Relaxed structures from a DFT study of these cases:
- interstitial N in ZrSi2 (Cmcm)
- interstitial N next to a vacancy of Zr in ZrSi2 (Cmcm)
- off-center N on Si's site in ZrSi2 (Cmcm)
- interstitial N next to a vacancy of Si in ZrSi2 (Cmcm)

They can include metastable forms and reference structures, such as a clean host or a free molecule. Learned potentials proposed many of the starting structures, and made any amorphous part.

A periodic cell (NSi144Zr72), relaxed in r2SCAN:
217
Lattice="-11.0661 0 10.9963 -11.0661 0 -10.9963 0 -14.8708 10.9963" pbc="T T T"
Si -12.91 -0.727 -8.295
Si -9.214 -0.796 -8.244
Si -9.226 -3.715 -6.418
Zr -11.079 -1.574 -6.424
Si -11.063 -8.207 -4.578
Zr -12.91 -5.866 -4.579
Zr -9.222 -5.863 -4.583
Si -11.069 -3.725 -4.587
Si -16.587 -0.769 -4.593
Si -12.91 -0.762 -4.59
Si -9.234 -0.769 -4.593
Si -5.541 -0.796 -4.585
Zr -14.747 -1.582 -2.753
Zr -11.074 -1.582 -2.753
Zr -7.402 -1.591 -2.759
Si -11.066 -6.673 -2.746
Si -16.592 -3.723 -2.748
Si -12.91 -3.72 -2.75
Si -9.229 -3.723 -2.748
Zr -10.812 -13.288 -0.916
Si -12.91 -11.042 -0.916
Si -14.763 -8.214 -0.916
Si -11.058 -8.214 -0.916
Si -7.355 -8.191 -0.916
Zr -16.599 -5.868 -0.916
Zr -12.91 -5.867 -0.916
Zr -9.221 -5.868 -0.916
Zr -5.527 -5.857 -0.916
Si -14.752 -3.729 -0.916
Si -11.068 -3.729 -0.916
Si -7.385 -3.727 -0.916
Si -20.241 -0.781 -0.916
Si -16.585 -0.765 -0.916
Si -12.91 -0.764 -0.916
Si -9.236 -0.765 -0.916
Si -5.58 -0.781 -0.916
Si -1.844 -0.838 -0.916
Si -10.98 -11.116 0.93
Zr -12.91 -9.039 0.917
Zr -9.193 -8.988 0.921
Si -14.755 -6.673 0.913
Si -11.066 -6.673 0.913
Si -7.369 -6.659 0.919
Si -20.289 -3.713 0.922
Si -16.592 -3.723 0.915
Si -12.91 -3.72 0.917
Si -9.229 -3.723 0.915
Si -5.532 -3.713 0.922
Si -1.844 -3.711 0.917
Zr -18.419 -1.591 0.926
Zr -14.747 -1.582 0.921
Zr -11.074 -1.582 0.921
Zr -7.402 -1.591 0.926
Zr -3.702 -1.581 0.91
Zr -14.75 -13.299 2.687
Zr -11.071 -13.299 2.687
Si -12.91 -11.164 2.743
Si -9.206 -11.155 2.746
Si -14.758 -8.207 2.746
Si -11.063 -8.207 2.746
Zr -16.599 -5.863 2.75
Zr -12.91 -5.866 2.747
Zr -9.222 -5.863 2.75
Si -18.443 -3.73 2.75
Si -7.378 -3.73 2.75
Si -3.689 -3.718 2.741
Zr -7.351 -13.298 2.764
Si -18.455 -8.197 2.754
Si -7.366 -8.197 2.754
Si -3.684 -8.199 2.755
Zr -20.291 -5.863 2.753
Zr -5.53 -5.863 2.753
Zr -1.844 -5.86 2.752
Si -14.752 -3.725 2.754
Si -11.069 -3.725 2.754
Si -16.587 -0.769 2.76
Si -12.91 -0.762 2.757
Si -9.234 -0.769 2.76
Si -5.541 -0.796 2.753
Si -12.91 -14.113 4.547
Si -9.232 -14.107 4.563
Si -14.75 -11.155 4.561
Si -11.071 -11.155 4.561
Si -3.684 -11.155 4.602
Si -18.443 -11.144 4.582
Si -7.377 -11.144 4.582
Zr -16.598 -9.009 4.576
Zr -12.91 -9.012 4.578
Zr -9.223 -9.009 4.576
Zr -5.531 -9.009 4.588
Si -18.443 -6.662 4.582
Si -14.753 -6.667 4.578
Si -11.068 -6.667 4.578
Si -7.377 -6.662 4.582
Si -3.687 -6.667 4.586
Si -16.594 -3.715 4.585
Si -12.91 -3.715 4.584
Si -9.226 -3.715 4.585
Si -5.528 -3.715 4.578
Si -1.844 -3.715 4.58
Zr -18.443 -1.577 4.582
Zr -14.742 -1.574 4.591
Zr -11.079 -1.574 4.591
Zr -7.377 -1.577 4.582
Zr -3.676 -1.574 4.572
Zr -18.417 -13.298 6.399
Zr -14.744 -13.297 6.393
Zr -11.077 -13.297 6.393
Zr -7.404 -13.298 6.399
Si -20.272 -11.155 6.417
Si -16.585 -11.153 6.407
Si -12.91 -11.153 6.407
Si -9.235 -11.153 6.407
Si -5.549 -11.155 6.417
Si -1.844 -11.164 6.421
Si -18.432 -8.197 6.41
Si -14.75 -8.199 6.409
Si -11.071 -8.199 6.409
Si -7.389 -8.197 6.41
Si -3.692 -8.207 6.418
Zr -16.596 -5.863 6.411
Zr -12.91 -5.86 6.412
Zr -9.225 -5.863 6.411
Zr -5.533 -5.863 6.414
Si -18.444 -3.73 6.414
Si -14.755 -3.718 6.423
Si -11.066 -3.718 6.423
Si -7.377 -3.73 6.414
Si -3.686 -3.725 6.41
Si -9.214 -0.796 6.411
Zr -3.683 -13.299 6.476
Si -12.91 -0.727 6.462
Si -16.576 -14.113 8.238
Si -12.91 -14.105 8.241
Si -9.244 -14.113 8.238
Si -5.619 -14.143 8.226
Si -22.046 -11.116 8.233
Si -18.405 -11.141 8.238
Si -14.744 -11.147 8.242
Si -11.077 -11.147 8.242
Si -7.416 -11.141 8.238
Si -3.774 -11.116 8.233
Zr -20.259 -8.988 8.242
Zr -16.582 -9.002 8.242
Zr -12.91 -9.006 8.245
Zr -9.239 -9.002 8.242
Zr -5.562 -8.988 8.242
Zr -1.844 -9.039 8.246
Si -18.435 -6.659 8.244
Si -14.751 -6.663 8.244
Si -11.07 -6.663 8.244
Si -7.385 -6.659 8.244
Si -16.598 -3.713 8.241
Si -12.91 -3.711 8.247
Si -9.223 -3.713 8.241
Zr -7.353 -1.591 8.237
Si -3.689 -6.673 8.25
Zr -14.768 -1.581 8.253
Zr -11.052 -1.581 8.253
Zr -18.394 -13.282 10.08
Zr -14.746 -13.294 10.08
Zr -11.075 -13.294 10.08
Zr -7.427 -13.282 10.08
Zr -3.942 -13.288 10.08
N -1.844 -12.792 10.08
Si -12.91 -11.152 10.08
Si -20.216 -11.117 10.08
Si -16.571 -11.142 10.08
Si -9.25 -11.142 10.08
Si -5.605 -11.117 10.08
Si -14.747 -8.192 10.08
Si -11.073 -8.192 10.08
Si -7.4 -8.191 10.08
Zr -12.91 -5.857 10.08
Zr -9.227 -5.857 10.08
Si -14.756 -3.723 10.08
Si -11.065 -3.723 10.08
Si -7.37 -3.727 10.08
Si -1.844 -13.958 11.72
Si -20.202 -14.143 11.933
Si -16.576 -14.113 11.922
Si -12.91 -14.105 11.919
Si -9.244 -14.113 11.922
Si -5.619 -14.143 11.933
Si -18.405 -11.141 11.922
Si -14.744 -11.147 11.918
Si -11.077 -11.147 11.918
Si -7.416 -11.141 11.922
Si -3.774 -11.116 11.927
Zr -16.582 -9.002 11.917
Zr -12.91 -9.006 11.915
Zr -9.239 -9.002 11.917
Zr -5.562 -8.988 11.918
Si -14.751 -6.663 11.916
Si -11.07 -6.663 11.916
Si -7.385 -6.659 11.915
Zr -11.052 -1.581 11.907
Si -5.549 -11.155 13.743
Si -11.066 -3.718 13.737
Zr -14.744 -13.297 13.767
Zr -11.077 -13.297 13.767
Zr -7.404 -13.298 13.76
Si -16.585 -11.153 13.753
Si -12.91 -11.153 13.753
Si -9.235 -11.153 13.753
Si -11.071 -8.199 13.751
Si -16.589 -14.107 15.597
Si -12.91 -14.113 15.613
Si -9.232 -14.107 15.597
Si -5.523 -14.107 15.559
Si -11.071 -11.155 15.598
Zr -12.91 -9.012 15.582
Zr -9.223 -9.009 15.584
Si -11.068 -6.667 15.582
Zr -11.071 -13.299 17.473
Si -9.136 -14.143 19.223
Si -12.91 -13.958 19.436

A periodic cell (NSi144Zr72), relaxed in r2SCAN:
217
Lattice="-11.0661 0 10.9963 -11.0661 0 -10.9963 0 -14.8708 10.9963" pbc="T T T"
Si -12.91 -0.725 -8.294
Si -9.217 -0.786 -8.248
Si -9.229 -3.715 -6.418
Zr -11.079 -1.574 -6.423
Si -11.066 -8.207 -4.577
Zr -12.91 -5.866 -4.578
Zr -9.225 -5.864 -4.582
Si -11.07 -3.725 -4.586
Si -16.589 -0.771 -4.592
Si -12.91 -0.762 -4.587
Si -9.232 -0.771 -4.592
Si -5.541 -0.798 -4.589
Zr -14.748 -1.582 -2.752
Zr -11.073 -1.582 -2.752
Zr -7.398 -1.594 -2.76
Si -11.068 -6.674 -2.744
Si -16.592 -3.723 -2.748
Si -12.91 -3.719 -2.748
Si -9.228 -3.723 -2.748
Zr -10.861 -13.296 -0.941
Si -12.91 -11.011 -0.868
Si -14.763 -8.211 -0.909
Si -11.058 -8.211 -0.909
Si -7.357 -8.191 -0.917
Zr -16.6 -5.867 -0.916
Zr -12.91 -5.866 -0.914
Zr -9.221 -5.867 -0.916
Zr -5.528 -5.858 -0.916
Si -14.753 -3.728 -0.916
Si -11.067 -3.728 -0.916
Si -7.384 -3.727 -0.916
Si -20.248 -0.779 -0.922
Si -16.589 -0.765 -0.918
Si -12.91 -0.765 -0.916
Si -9.232 -0.765 -0.918
Si -5.573 -0.779 -0.922
Si -1.844 -0.803 -0.897
Zr -12.91 -9.022 0.933
Zr -9.187 -8.982 0.926
Si -14.758 -6.667 0.917
Si -11.063 -6.667 0.917
Si -7.368 -6.658 0.919
Si -20.293 -3.71 0.92
Si -16.595 -3.721 0.914
Si -12.91 -3.719 0.918
Si -9.225 -3.721 0.914
Si -5.528 -3.71 0.92
Si -1.844 -3.711 0.916
Zr -18.425 -1.587 0.921
Zr -14.749 -1.58 0.92
Zr -11.072 -1.58 0.92
Zr -7.396 -1.587 0.921
Zr -3.698 -1.577 0.911
Si -10.959 -11.103 0.953
Zr -14.757 -13.295 2.706
Zr -11.064 -13.295 2.706
Si -12.91 -11.162 2.745
Zr -12.91 -5.867 2.747
Si -18.446 -3.728 2.748
Si -7.374 -3.728 2.748
Si -3.686 -3.716 2.742
Si -5.537 -0.786 2.749
Zr -7.358 -13.296 2.757
Si -9.201 -11.148 2.754
Si -18.459 -8.195 2.756
Si -14.765 -8.205 2.751
Si -11.056 -8.205 2.751
Si -7.362 -8.195 2.756
Si -3.683 -8.199 2.754
Zr -20.293 -5.861 2.753
Zr -16.602 -5.862 2.75
Zr -9.219 -5.862 2.75
Zr -5.528 -5.861 2.753
Zr -1.844 -5.86 2.751
Si -14.754 -3.726 2.751
Si -11.067 -3.726 2.751
Si -16.593 -0.767 2.754
Si -12.91 -0.766 2.754
Si -9.227 -0.767 2.754
Si -12.91 -14.113 4.552
Si -9.23 -14.109 4.567
Si -14.753 -11.15 4.567
Si -11.068 -11.15 4.567
Si -3.684 -11.153 4.595
Si -18.448 -11.144 4.584
Si -7.372 -11.144 4.584
Zr -16.603 -9.006 4.582
Zr -12.91 -9.009 4.58
Zr -9.218 -9.006 4.582
Zr -5.529 -9.01 4.588
Si -18.448 -6.662 4.583
Si -14.755 -6.665 4.579
Si -11.066 -6.665 4.579
Si -7.373 -6.662 4.583
Si -3.685 -6.667 4.586
Si -16.599 -3.716 4.583
Si -12.91 -3.717 4.581
Si -9.221 -3.716 4.583
Si -5.526 -3.715 4.578
Si -1.844 -3.715 4.581
Zr -18.447 -1.577 4.579
Zr -14.751 -1.579 4.584
Zr -11.07 -1.579 4.584
Zr -7.374 -1.577 4.579
Zr -3.676 -1.574 4.573
Zr -18.42 -13.297 6.398
Zr -14.746 -13.296 6.397
Zr -11.075 -13.296 6.397
Zr -7.401 -13.297 6.398
Si -20.277 -11.156 6.419
Si -16.589 -11.152 6.409
Si -12.91 -11.152 6.408
Si -9.231 -11.152 6.409
Si -5.543 -11.156 6.419
Si -18.438 -8.198 6.413
Si -14.751 -8.2 6.41
Si -11.069 -8.2 6.41
Si -7.383 -8.198 6.413
Si -3.689 -8.207 6.419
Zr -16.599 -5.864 6.411
Zr -12.91 -5.862 6.411
Zr -9.222 -5.864 6.411
Zr -5.53 -5.864 6.415
Si -18.447 -3.731 6.412
Si -14.759 -3.725 6.42
Si -11.062 -3.725 6.42
Si -7.374 -3.731 6.412
Si -3.685 -3.725 6.411
Si -12.91 -0.777 6.427
Si -9.214 -0.798 6.408
Zr -3.687 -13.301 6.452
Si -16.581 -14.111 8.237
Si -12.91 -14.105 8.241
Si -9.24 -14.111 8.237
Si -5.608 -14.142 8.219
Si -22.072 -11.126 8.236
Si -18.413 -11.141 8.239
Si -14.746 -11.147 8.242
Si -11.075 -11.147 8.242
Si -7.408 -11.141 8.239
Si -3.749 -11.126 8.236
Zr -20.267 -8.994 8.246
Zr -16.586 -9.002 8.243
Zr -12.91 -9.006 8.245
Zr -9.235 -9.002 8.243
Zr -5.554 -8.994 8.246
Si -18.438 -6.66 8.245
Si -14.752 -6.663 8.244
Si -11.068 -6.663 8.244
Si -7.382 -6.66 8.245
Si -16.601 -3.718 8.24
Si -12.91 -3.716 8.245
Si -9.22 -3.718 8.24
Zr -7.357 -1.594 8.237
Zr -1.844 -9.039 8.251
Si -3.687 -6.674 8.253
Zr -14.767 -1.592 8.251
Zr -11.053 -1.592 8.251
Zr -18.406 -13.283 10.076
Zr -14.748 -13.295 10.078
Zr -11.073 -13.295 10.078
Zr -7.415 -13.283 10.076
Zr -3.894 -13.296 10.056
Si -12.91 -11.153 10.079
Si -20.236 -11.124 10.08
Si -16.576 -11.144 10.079
Si -9.245 -11.144 10.079
Si -5.585 -11.124 10.08
Si -14.748 -8.193 10.079
Si -11.072 -8.193 10.079
Si -7.398 -8.191 10.079
Zr -12.91 -5.859 10.079
Zr -9.227 -5.858 10.08
Si -14.756 -3.725 10.081
Si -11.065 -3.725 10.081
Si -7.371 -3.727 10.081
N -1.844 -12.718 10.306
Si -1.844 -13.885 11.749
Si -20.223 -14.131 11.92
Si -16.583 -14.109 11.916
Si -12.91 -14.105 11.916
Si -9.238 -14.109 11.916
Si -5.598 -14.131 11.92
Si -18.409 -11.14 11.918
Si -14.745 -11.148 11.915
Si -11.076 -11.148 11.915
Si -7.412 -11.14 11.918
Si -3.796 -11.103 11.95
Zr -16.583 -9.002 11.916
Zr -12.91 -9.007 11.914
Zr -9.238 -9.002 11.916
Zr -5.568 -8.982 11.922
Si -14.751 -6.663 11.915
Si -11.07 -6.663 11.915
Si -7.387 -6.658 11.916
Zr -11.057 -1.577 11.908
Si -12.91 -11.155 13.749
Si -11.069 -3.716 13.738
Zr -14.748 -13.298 13.758
Zr -11.073 -13.298 13.758
Zr -7.397 -13.296 13.753
Si -16.588 -11.153 13.75
Si -9.233 -11.153 13.75
Si -5.554 -11.148 13.75
Si -11.071 -8.199 13.75
Si -16.595 -14.108 15.589
Si -12.91 -14.112 15.599
Si -9.226 -14.108 15.589
Si -5.525 -14.109 15.563
Si -11.07 -11.153 15.592
Zr -12.91 -9.012 15.58
Zr -9.226 -9.01 15.584
Si -11.069 -6.667 15.583
Zr -11.067 -13.301 17.449
Si -12.91 -11.167 17.412
Si -9.146 -14.142 19.215
Si -12.91 -14.133 19.299

A periodic cell (NSi144Zr72), relaxed in r2SCAN:
217
Lattice="-11.0661 0 10.9963 -11.0661 0 -10.9963 0 -14.8708 10.9963" pbc="T T T"
Si -9.226 -0.767 -8.25
Si -12.912 -0.77 -8.24
Si -12.911 -3.716 -6.413
Si -9.22 -3.707 -6.42
Zr -11.066 -1.575 -6.414
Si -11.012 -8.149 -4.634
Zr -12.914 -5.864 -4.582
Zr -9.212 -5.842 -4.594
Si -11.066 -3.719 -4.583
Si -16.602 -0.773 -4.575
Si -12.91 -0.776 -4.577
Si -9.222 -0.773 -4.582
Si -5.537 -0.773 -4.588
Si -11.05 -6.624 -2.765
Si -16.592 -3.709 -2.75
Si -9.216 -3.706 -2.752
Si -12.914 -3.714 -2.747
Si -5.531 -3.709 -2.748
Zr -14.755 -1.57 -2.748
Zr -11.064 -1.575 -2.749
Zr -7.375 -1.57 -2.75
Zr -11.083 -13.254 -0.916
Si -9.215 -11.145 -0.916
N -13.284 -9.57 -0.916
Si -14.664 -8.46 -0.916
Si -7.386 -8.199 -0.916
Si -11.067 -8.101 -0.916
Zr -12.906 -5.854 -0.916
Zr -5.532 -5.857 -0.916
Zr -16.614 -5.836 -0.916
Zr -9.206 -5.841 -0.916
Si -18.435 -3.725 -0.916
Si -14.755 -3.717 -0.916
Si -11.063 -3.717 -0.916
Si -7.372 -3.714 -0.916
Si -3.688 -3.719 -0.916
Si -20.295 -0.762 -0.916
Si -16.602 -0.77 -0.916
Si -12.909 -0.772 -0.916
Si -9.22 -0.769 -0.916
Si -5.531 -0.761 -0.916
Si -1.848 -0.759 -0.916
Si -7.384 -11.143 0.913
Zr -9.237 -9.002 0.913
Si -14.739 -6.77 0.851
Si -7.378 -6.666 0.917
Si -11.05 -6.624 0.932
Si -20.286 -3.709 0.912
Si -16.592 -3.709 0.917
Si -12.914 -3.714 0.915
Si -9.216 -3.706 0.919
Si -5.531 -3.709 0.915
Si -1.845 -3.711 0.915
Zr -18.447 -1.571 0.915
Zr -14.755 -1.57 0.915
Zr -11.064 -1.575 0.916
Zr -7.375 -1.57 0.917
Zr -3.689 -1.571 0.918
Si -14.811 -11.194 1.032
Si -11.058 -11.153 0.957
Zr -12.862 -8.968 1.115
Zr -7.385 -13.296 2.742
Si -18.435 -8.196 2.745
Si -7.381 -8.198 2.748
Si -3.693 -8.202 2.74
Zr -20.282 -5.855 2.74
Zr -16.591 -5.863 2.737
Zr -12.914 -5.864 2.749
Zr -5.533 -5.856 2.746
Zr -1.845 -5.858 2.744
Si -18.438 -3.722 2.746
Si -14.757 -3.723 2.742
Si -3.689 -3.718 2.75
Si -16.602 -0.773 2.743
Si -12.91 -0.776 2.744
Si -9.222 -0.773 2.749
Zr -14.767 -13.321 2.786
Zr -11.068 -13.3 2.763
Si -12.911 -11.179 2.787
Si -9.227 -11.154 2.755
Si -14.77 -8.187 2.79
Si -11.012 -8.149 2.801
Zr -9.212 -5.842 2.761
Si -11.066 -3.719 2.751
Si -7.371 -3.714 2.751
Si -5.537 -0.773 2.755
Si -12.908 -14.109 4.595
Si -9.223 -14.108 4.583
Si -14.76 -11.154 4.612
Si -11.058 -11.151 4.607
Si -7.383 -11.154 4.574
Zr -16.604 -9.012 4.597
Zr -12.905 -9.015 4.607
Zr -9.206 -9.008 4.603
Zr -5.538 -9.012 4.567
Si -18.434 -6.662 4.576
Si -14.761 -6.652 4.597
Si -7.368 -6.662 4.588
Si -3.695 -6.652 4.566
Si -11.055 -6.626 4.607
Si -16.6 -3.714 4.577
Si -12.911 -3.716 4.58
Si -9.22 -3.707 4.588
Si -5.534 -3.714 4.586
Zr -18.444 -1.574 4.577
Zr -14.757 -1.577 4.577
Zr -11.066 -1.575 4.581
Zr -7.378 -1.574 4.587
Zr -3.691 -1.577 4.586
Zr -18.451 -13.296 6.421
Zr -14.758 -13.302 6.429
Zr -11.063 -13.302 6.424
Zr -7.382 -13.305 6.41
Zr -3.701 -13.321 6.378
Si -16.602 -11.161 6.424
Si -12.91 -11.166 6.43
Si -9.221 -11.163 6.421
Si -5.546 -11.172 6.39
Si -18.447 -8.198 6.415
Si -14.759 -8.202 6.424
Si -11.055 -8.193 6.424
Si -7.369 -8.196 6.419
Si -3.703 -8.187 6.374
Zr -16.599 -5.856 6.417
Zr -12.911 -5.858 6.419
Zr -9.216 -5.855 6.423
Zr -5.525 -5.863 6.427
Si -18.437 -3.714 6.412
Si -14.755 -3.718 6.414
Si -11.064 -3.719 6.418
Si -7.372 -3.722 6.418
Si -3.691 -3.723 6.421
Si -12.912 -0.77 6.407
Si -9.226 -0.767 6.417
Zr -1.796 -8.968 8.049
Si -3.745 -11.194 8.131
Si -9.22 -14.107 8.249
Si -5.535 -14.102 8.238
Si -7.377 -11.155 8.246
Zr -12.909 -9.009 8.247
Zr -5.529 -9.025 8.237
Si -18.444 -6.666 8.247
Si -7.372 -6.666 8.249
Si -12.911 -3.711 8.248
Zr -14.755 -1.571 8.246
Zr -11.071 -1.571 8.248
Zr -7.381 -1.571 8.248
Si -16.605 -14.104 8.251
Si -12.91 -14.108 8.251
Si -18.45 -11.143 8.25
Si -14.757 -11.148 8.254
Si -11.065 -11.149 8.254
Zr -20.303 -9.002 8.251
Zr -16.606 -9.006 8.25
Zr -9.212 -9.009 8.253
Si -3.673 -6.77 8.313
Si -14.756 -6.668 8.252
Si -11.064 -6.664 8.253
Si -9.22 -3.709 8.252
Zr -18.447 -13.292 10.08
Zr -14.756 -13.298 10.08
Zr -11.066 -13.299 10.08
Zr -7.38 -13.301 10.08
Zr -3.7 -13.273 10.08
Si -1.917 -11.256 10.08
Si -16.6 -11.157 10.08
Si -12.911 -11.159 10.08
Si -9.223 -11.161 10.08
Si -5.544 -11.155 10.08
Si -14.756 -8.206 10.08
Si -11.061 -8.202 10.08
Si -7.358 -8.2 10.08
Zr -12.91 -5.86 10.08
Zr -9.221 -5.86 10.08
Si -11.064 -3.72 10.08
Si -20.298 -14.097 11.91
Si -16.605 -14.104 11.909
Si -12.91 -14.108 11.909
Si -9.22 -14.107 11.911
Si -5.535 -14.102 11.922
Si -1.855 -14.102 11.922
Si -7.377 -11.155 11.914
Si -14.757 -11.148 11.906
Si -11.065 -11.149 11.906
Zr -16.606 -9.006 11.91
Zr -12.909 -9.009 11.913
Zr -9.212 -9.009 11.907
Zr -5.529 -9.025 11.923
Si -14.756 -6.668 11.908
Si -11.064 -6.664 11.906
Si -7.372 -6.666 11.911
Zr -11.071 -1.571 11.912
Zr -14.758 -13.302 13.731
Zr -11.063 -13.302 13.735
Si -16.602 -11.161 13.736
Si -12.91 -11.166 13.73
Si -9.221 -11.163 13.739
Si -11.055 -8.193 13.736
Si -11.064 -3.719 13.742
Zr -7.382 -13.305 13.75
Si -5.546 -11.172 13.769
Si -14.76 -11.154 15.548
Si -16.608 -14.11 15.566
Si -12.908 -14.109 15.565
Si -9.223 -14.108 15.577
Si -5.542 -14.11 15.591
Si -11.058 -11.151 15.553
Si -7.383 -11.154 15.586
Zr -12.905 -9.015 15.553
Zr -9.206 -9.008 15.557
Si -11.055 -6.626 15.553
Zr -11.068 -13.3 17.397
Si -12.911 -11.179 17.373
Si -9.227 -11.154 17.405
Si -12.921 -14.102 19.235
Si -9.232 -14.097 19.246
Si -11.058 -11.153 19.203

A periodic cell (NSi144Zr71), relaxed in r2SCAN:
216
Lattice="-11.0661 0 10.9963 -11.0661 0 -10.9963 0 -14.8708 10.9963" pbc="T T T"
Si -12.886 -0.675 -8.291
Si -9.236 -0.766 -8.247
Si -9.23 -3.714 -6.419
Zr -11.085 -1.576 -6.423
Si -11.072 -8.213 -4.581
Zr -12.914 -5.865 -4.583
Zr -9.228 -5.868 -4.585
Si -11.072 -3.727 -4.588
Si -16.592 -0.772 -4.578
Si -12.916 -0.773 -4.567
Si -9.241 -0.763 -4.602
Si -5.547 -0.72 -4.558
Si -11.073 -6.677 -2.75
Si -12.913 -3.718 -2.751
Si -9.229 -3.723 -2.755
Si -5.535 -3.713 -2.755
Zr -7.412 -1.592 -2.769
Zr -14.756 -1.577 -2.743
Zr -11.071 -1.58 -2.749
Si -5.582 -0.837 -0.999
Zr -11.084 -13.298 -0.937
Si -9.232 -11.159 -0.92
Si -14.753 -8.203 -0.911
Si -11.069 -8.207 -0.916
Si -7.378 -8.201 -0.917
Zr -16.598 -5.863 -0.915
Zr -12.911 -5.862 -0.915
Zr -9.224 -5.866 -0.917
Zr -5.533 -5.864 -0.921
Si -14.756 -3.725 -0.915
Si -11.065 -3.726 -0.917
Si -7.379 -3.732 -0.926
Si -20.285 -0.778 -0.921
Si -16.601 -0.766 -0.914
Si -12.911 -0.769 -0.912
Si -9.228 -0.777 -0.922
Si -1.816 -0.699 -0.909
Si -11.048 -11.121 0.911
Si -7.376 -11.148 0.917
Zr -12.905 -9 0.925
Zr -9.219 -9.005 0.917
Si -14.754 -6.663 0.92
Si -11.064 -6.664 0.918
Si -7.375 -6.667 0.915
Si -16.604 -3.713 0.917
Si -12.908 -3.713 0.917
Si -9.209 -3.707 0.913
Si -5.528 -3.707 0.906
Si -1.852 -3.711 0.909
Zr -18.45 -1.571 0.916
Zr -14.756 -1.576 0.919
Zr -11.064 -1.575 0.915
Zr -7.374 -1.577 0.898
Zr -3.69 -1.568 0.885
Si -14.716 -11.102 0.955
Zr -11.144 -13.284 2.703
Zr -7.395 -13.298 2.74
Si -9.238 -11.166 2.748
Si -5.54 -11.161 2.747
Si -3.689 -8.204 2.749
Zr -20.291 -5.862 2.748
Zr -9.216 -5.859 2.748
Zr -5.531 -5.864 2.749
Zr -1.846 -5.868 2.749
Si -18.451 -3.72 2.748
Si -11.06 -3.721 2.749
Si -7.369 -3.719 2.741
Si -3.684 -3.713 2.737
Si -0.011 -3.72 2.743
Si -16.603 -0.771 2.748
Si -12.909 -0.772 2.747
Si -9.212 -0.766 2.745
Si -5.547 -0.705 2.728
Zr -14.735 -13.287 2.828
Si -16.591 -11.158 2.766
Si -12.907 -11.116 2.794
Si -18.443 -8.208 2.751
Si -14.752 -8.197 2.757
Si -11.059 -8.196 2.755
Si -7.376 -8.203 2.75
Zr -16.601 -5.858 2.75
Zr -12.907 -5.857 2.752
Si -14.755 -3.72 2.755
Si -12.902 -14.135 4.596
Si -9.248 -14.082 4.566
Si -7.377 -11.158 4.589
Si -3.69 -11.151 4.591
Si -14.75 -11.128 4.592
Si -11.068 -11.149 4.576
Zr -16.6 -8.999 4.591
Zr -12.9 -8.983 4.601
Zr -9.219 -9.016 4.584
Zr -5.534 -9.016 4.582
Si -18.447 -6.668 4.581
Si -14.754 -6.658 4.584
Si -11.056 -6.659 4.585
Si -7.373 -6.673 4.584
Si -3.69 -6.677 4.585
Si -16.601 -3.708 4.583
Si -12.909 -3.708 4.583
Si -9.213 -3.711 4.579
Si -5.525 -3.711 4.574
Si -1.85 -3.715 4.574
Zr -18.449 -1.572 4.578
Zr -14.756 -1.567 4.589
Zr -11.061 -1.573 4.573
Zr -7.366 -1.574 4.57
Zr -3.679 -1.563 4.561
Zr -18.442 -13.292 6.42
Zr -14.75 -13.289 6.422
Zr -11.071 -13.291 6.417
Zr -7.373 -13.312 6.42
Zr -3.691 -13.306 6.4
Si -16.603 -11.151 6.424
Si -9.209 -11.163 6.425
Si -5.53 -11.168 6.415
Si -1.853 -11.167 6.417
Si -12.903 -11.147 6.425
Si -18.447 -8.202 6.416
Si -14.755 -8.195 6.42
Si -11.056 -8.196 6.42
Si -7.368 -8.214 6.419
Si -3.691 -8.222 6.419
Zr -16.602 -5.862 6.412
Zr -12.905 -5.86 6.413
Zr -9.213 -5.862 6.416
Zr -5.529 -5.864 6.414
Si -18.448 -3.729 6.405
Si -14.753 -3.716 6.425
Si -11.062 -3.721 6.412
Si -7.372 -3.724 6.409
Si -3.688 -3.717 6.405
Si -9.213 -0.773 6.403
Si -12.893 -0.73 6.424
Si -9.224 -14.12 8.236
Si -18.443 -11.147 8.247
Si -14.753 -11.143 8.249
Si -11.064 -11.146 8.248
Zr -20.289 -9.012 8.247
Zr -1.855 -9.031 8.25
Si -18.447 -6.665 8.246
Si -14.754 -6.66 8.247
Si -11.059 -6.662 8.249
Si -3.689 -6.679 8.246
Si -12.903 -3.71 8.248
Si -9.222 -3.713 8.247
Si -5.533 -3.716 8.246
Zr -14.739 -1.57 8.237
Zr -11.054 -1.572 8.243
Zr -7.372 -1.576 8.243
Si -16.602 -14.104 8.252
Si -12.908 -14.108 8.255
Si -5.411 -14.05 8.327
Si -7.373 -11.158 8.256
Si -3.695 -11.228 8.302
Zr -16.601 -9.006 8.251
Zr -12.906 -9.004 8.253
Zr -9.218 -9.011 8.25
Zr -5.521 -9.04 8.261
Si -7.37 -6.681 8.25
Zr -18.457 -13.298 10.086
Zr -14.755 -13.295 10.082
Zr -11.056 -13.298 10.084
Zr -7.373 -13.306 10.059
Si -16.604 -11.158 10.082
Si -12.905 -11.157 10.082
Si -9.21 -11.158 10.081
Si -5.467 -11.242 10.119
Si -1.901 -11.19 10.099
Si -14.754 -8.199 10.08
Si -11.062 -8.2 10.081
Si -7.372 -8.218 10.083
Zr -12.908 -5.869 10.076
Zr -9.217 -5.863 10.081
Si -14.748 -3.726 10.073
Si -11.07 -3.72 10.076
Si -7.38 -3.723 10.081
Si -2.247 -13.27 11.503
N -3.715 -14.142 11.674
Si -5.423 -13.969 11.731
Si -20.336 -14.106 11.906
Si -16.605 -14.103 11.915
Si -12.908 -14.105 11.915
Si -9.195 -14.107 11.906
Si -14.755 -11.148 11.916
Si -11.065 -11.149 11.913
Si -7.379 -11.137 11.902
Zr -16.599 -9.01 11.913
Zr -12.909 -9.01 11.914
Zr -9.223 -9.009 11.915
Zr -5.53 -9.013 11.914
Si -14.754 -6.664 11.912
Si -11.065 -6.666 11.913
Si -7.376 -6.674 11.914
Si -9.237 -3.706 11.911
Zr -11.069 -1.579 11.902
Zr -14.756 -13.297 13.747
Zr -11.053 -13.298 13.738
Zr -7.33 -13.296 13.719
Si -12.907 -11.161 13.744
Si -9.207 -11.163 13.741
Si -11.066 -8.204 13.747
Si -16.61 -14.112 15.574
Si -12.904 -14.11 15.572
Si -9.207 -14.092 15.572
Si -5.537 -14.102 15.598
Si -11.067 -11.156 15.583
Si -7.368 -11.152 15.567
Zr -12.91 -9.015 15.578
Zr -9.222 -9.017 15.579
Si -11.069 -6.672 15.578
Zr -11.073 -13.311 17.417
Si -9.232 -11.163 17.415
Si -9.224 -14.12 19.236
Si -11.055 -11.16 19.239
Si -13.018 -14.077 19.296
